Q: What does r2SCAN+rVV10 give for a regular hafnium–oxygen bond near the interface of HfO2 on germanium(001) (1.8 Å into the amorphous HfO2 from interface 1, the upper (001) face of Ge against HfO2, total charge 0, reaction: among the atoms of Hf-O + HF, a step that breaks O-Hf, O-Hf, O-Hf, O-Hf, Hf-O and O-H and forms O-Hf and O-H) (remark: one path at one site in one model; a more direct path may be much lower; not checked against measurements)?
A: The ETS relative to neutral site + HF(g) is 0.04 eV.

Task: estimate the r2SCAN result for an intact Si-O bond near the Si4O5N2/Si interface on the (001) face (1.4 Å into the amorphous Si4O5N2 from interface 1, total charge 0, reaction: among the atoms of Si-O + HF, a step that breaks F-H and forms Si-F and O-H) (remark: one path at one site in one model; a more direct path may be much lower; not checked against measurements).
Answer: ETS relative to neutral site + HF(g) 1.34 eV